First-principles data

amorphous InGaZnO4 of low density (4.75 g/cm³), Zn atom (neighbours O at 1.85, 1.90 and 1.94 Å; nearest metal Ga at 2.99 Å; 2.65 Å from the defect) at interstitial H (charge +1; as a hydroxyl; nearest metals Ga at 2.4 Å, Zn at 2.5 Å, Zn at 2.7 Å, Zn at 2.7 Å and Zn at 3.2 Å)
functional: r2SCAN ΔSCF
remark: not checked against measurements; a learned potential made the glass; without the cell's charged background, about 0.2 eV higher per unit of positive charge
core-level Zn 2p binding-energy shift (relative to its element's mean in the defect-free film): 0.91 eV

HfCl4 adsorbed on α-quartz SiO2(0001) with 9.7 geminal silanols per nm², coverage 0.70 per nm², intact
functional: RPA@PBEsol//r2SCAN+rVV10
remark: not checked against measurements
adsorption energy (negative if bound): -0.97 eV

monoclinic hafnium oxide (P2_1/c, No. 14), C replacing O, on the O site with 3 Hf neighbours at a mean 2.08 Å, net spin 0 μB at charge +4 and 1 μB at charge +3, in a metastable form at charge +3
functional: DD-r2SCAN
remark: it has rearranged away from the named sites
mass-weighted displacement ΔQ between the charge states (+4/+3): 2.61 amu^½ Å
largest displacement of an atom between the charge states (+4/+3): 0.18 Å

gas-phase reaction ZnMePh → ZnMe + Ph
functional: ωB97M(2)//PBE0-D3(BJ)
remark: not checked against measurements
bond dissociation enthalpy at 298 K: 355.7 kJ/mol

layered perovskite Sr3Ti2O7 (Ruddlesden-Popper) with 2 La in place of Sr and 2 Sc in place of Ti for every 2 formula units, lowest arrangement found, stress-free, space group P-1, the ideal Ruddlesden-Popper cell's axes a ≤ b
functional: PBEsol
remark: the same calculation in PBEsol on the r2SCAN+rVV10 structure missed its lab check
optical permittivity along a: 4.96
optical permittivity along b: 5.02
optical permittivity along c: 4.95

Al (Fm-3m), (301) surface, unreconstructed, vicinal to (100)
functional: RPBE on rescaled PBEsol geometries
remark: not checked against measurements
work function: 4.2 eV
observed: Al (fcc, Fm-3m): work function 4.3 eV

reaction Ni(iPr-amd)2* → Ni(CH3CH(CH3)NC(CH3)NC(CH3)CH3)(iPr-amd)* + H* on Al/Ni-terminated NiAl(110) precovered with 12.2 Al per nm², 1.64 nm² cell, iPr-amd: N,N'-diisopropylacetamidinate
functional: rev-vdW-DF2
remark: this method missed its lab check on clean surfaces' barriers; the surface itself rearranges
energy of the transition state relative to the gas-phase reactant: -2.35 eV

gaseous tetrakis(dimethylamido)molybdenum (Mo(NMe2)4), Mo atom (bonded to 4 N), isolated molecule
functional: r2SCAN on r2SCAN+rVV10 geometries
Bader charge of Mo (ground state): 1.82 e
Bader charge of Mo (with the core hole, counting its charge): 1.60 e